{"compound": "Cu4YCaSi4", "space_group": "P4/mmm", "method": "r2SCAN", "K_0 [GPa]": 113}
{"compound": "PdLaSb2", "space_group": "P4/nmm", "system": "neutral V_La defect", "method": "r2SCAN", "ΔM_tot per vacancy [μB]": 0.00}
{"compound": "CoNdSi2", "space_group": "Cmcm", "method": "r2SCAN", "K_0 [GPa]": 125}
{"compound": "CdMg5O6", "space_group": "C2/m", "system": "(1 0 -1) facet", "method": "r2SCAN", "electron affinity χ from a semilocal functional [eV]": 1.22, "semi-local DFT ionization potential (IP) [eV]": 4.92}
{"compound": "In2Te2Se", "space_group": "Cc", "system": "(0 1 0) facet", "method": "band alignment in G0W0 (on r²SCAN's bands)", "IP (G0W0) [eV]": 6.24, "G0W0 electron affinity of the most stable surface [eV]": 4.33}
{"compound": "Nb3Fe8Pt", "space_group": "R3m", "method": "r2SCAN", "D_calc [g/cm³]": 9.55, "decomposition energy ΔE_d (compound minus competing phases) [meV atom⁻¹]": 51, "E_coh [eV per atom]": 5.29, "electronic density of states at the Fermi level N(E_F) [per eV per atom]": 0.93}
{"compound": "IrTa8", "space_group": "R-3", "system": "(3-1-21) facet", "method": "r2SCAN", "vacuum work function [eV]": 3.81}
{"compound": "defect chalcopyrite mercury selenogallate", "space_group": "I-4", "method": "r2SCAN", "CBM effective mass [m_e]": 0.15}